{"formula": "MoVTe₄", "sg": "#164", "case": "indium replacing vanadium, 1 out of 6", "xc": "HSE06", "remark": "doubtful: the moment doesn't fit the electron count, so bands are partly filled on this k-mesh", "calculated occupied-unoccupied gap [eV]": 0.000, "total spin magnetic moment of the cell [μB]": 8.5, "largest single-site spin moment (m_max) [μB]": 2.246}
{"formula": "Al3B3As4Sb2", "sg": "P3m1", "xc": "vdW-DF2", "calculated occupied-unoccupied gap [eV]": 0.000}
{"formula": "Hg₄Zn₃Se₂Te₅", "sg": "#8", "case": "gallium replacing mercury (site 3 of 4), 1 out of 12", "xc": "HSE06", "calculated occupied-unoccupied gap [eV]": 0.000}
{"formula": "Hg4Zn2Se3Te3", "sg": "Pm", "case": "Cd substituting for Hg (site 4 of 4), 1 in 8", "xc": "r²SCAN+rVV10", "calculated occupied-unoccupied gap [eV]": 0.000}
{"formula": "MgCd₂Zn₃S₆", "sg": "#8", "case": "lithium replacing zinc (site 1 of 3), 1 out of 9", "xc": "HSE06", "remark": "doubtful: the run may have ended in a false, metastable or unconverged electronic or spin state", "calculated occupied-unoccupied gap [eV]": 0.000}
{"formula": "AgIn₂PSe₂", "sg": "#119", "case": "bismuth replacing selenium, 1 out of 10", "xc": "MS1", "calculated occupied-unoccupied gap [eV]": 0.000}
{"formula": "In₄NAs₃", "sg": "#4", "case": "neutral vacant indium site (site 2 of 4), 32-atom supercell", "xc": "PBEsol", "calculated occupied-unoccupied gap [eV]": 0.000}
{"formula": "Ba₂UCu₂S₅", "sg": "#12", "xc": "HISS", "calculated occupied-unoccupied gap [eV]": 1.752, "largest single-site spin moment (m_max) [μB]": 1.880}
{"formula": "Ga6PSb5", "sg": "Pmm2", "case": "Al substituting for Ga (site 3 of 4), 1 in 24", "xc": "SOGGA11", "calculated occupied-unoccupied gap [eV]": 0.042}
{"formula": "Ba₃SnO", "sg": "#74", "case": "phosphorus replacing oxygen, x_P = 25%", "xc": "PBEsol", "calculated occupied-unoccupied gap [eV]": 0.000}
{"formula": "Bi₈Se₃", "sg": "#12", "case": "chlorine replacing selenium (6-fold site), 1 out of 9", "xc": "LDA", "calculated occupied-unoccupied gap [eV]": 0.000}
{"formula": "B-Nb2O5", "sg": "C2/c", "case": "Y substituting for Nb, 12.5% Y", "xc": "r²SCAN", "remark": "doubtful: the cells may be in different spin or electronic states, so their differences needn't come from the stated change", "calculated occupied-unoccupied gap [eV]": 0.000}
{"formula": "ordered In₀.₁₂₅Ga₀.₈₇₅P₀.₆₂₅As₀.₃₇₅", "sg": "#6", "case": "nitrogen replacing phosphorus (site 1 of 5), 1 out of 10", "xc": "PBEsol", "calculated occupied-unoccupied gap [eV]": 0.000}
{"formula": "Al2Ge2O7", "sg": "P21/m", "case": "In substituting for Ge (site 1 of 2), 1 in 8", "xc": "r²SCAN", "calculated occupied-unoccupied gap [eV]": 1.215}
{"formula": "InS", "sg": "#58", "case": "zinc replacing sulfur, 1 out of 16", "xc": "LDA", "calculated occupied-unoccupied gap [eV]": 0.000}
{"formula": "Hf4S3Se5", "sg": "Pm", "case": "Bi substituting for Se (site 2 of 5), 1 in 10", "xc": "HSE06+D3(BJ)", "calculated occupied-unoccupied gap [eV]": 0.000}
{"formula": "zircon-type LuVO4", "sg": "I41/amd", "case": "P substituting for O, 12.5% P", "xc": "vdW-DF-cx", "calculated occupied-unoccupied gap [eV]": 0.304}
{"formula": "GaAlSe2", "case": "Bi substituting for Se (next to 3 Ga) in a sheet, 25% Bi", "xc": "r²SCAN", "calculated occupied-unoccupied gap [eV]": 0.000}
{"formula": "BaThP₂O₈", "sg": "#15", "case": "germanium replacing phosphorus, 1 out of 8", "xc": "LC-ωPBE", "calculated occupied-unoccupied gap [eV]": 8.012, "total spin magnetic moment of the cell [μB]": 1, "largest single-site spin moment (m_max) [μB]": 0.687}
{"formula": "Ga₁₆Al₈As₄BiSb₁₉", "sg": "#156", "xc": "HSE06", "calculated occupied-unoccupied gap [eV]": 0.197}
{"formula": "ZrSnTeS₃", "case": "2D slab", "xc": "AM05", "calculated occupied-unoccupied gap [eV]": 0.000}
{"formula": "ordered HgS₀.₂₅Se₀.₅Te₀.₂₅", "sg": "#1", "case": "aluminum replacing mercury (next to 1 S, 1 Se and 2 Te), 1 out of 16", "xc": "r²SCAN", "calculated occupied-unoccupied gap [eV]": 0.000}
{"formula": "Ag₂HgGeS₃Se", "sg": "#8", "case": "gallium replacing mercury, 1 out of 4", "xc": "PBEsol", "calculated occupied-unoccupied gap [eV]": 0.000}
{"formula": "ordered Cd₄.₅Zn₆.₅AlO₁₂", "sg": "#157", "case": "middle dopant pair", "xc": "HSE06", "calculated occupied-unoccupied gap [eV]": 0.000}